Sc₅SiTe₅ (C2/m, no. 12); DFT (r2SCAN); theoretical density: 5.07 g/cm³; decomposition energy (negative if stable): 34 meV atom⁻¹; atomisation energy per atom: 4.59 eV per atom; electronic density of states at the Fermi level N(EF): 0.28 per eV per atom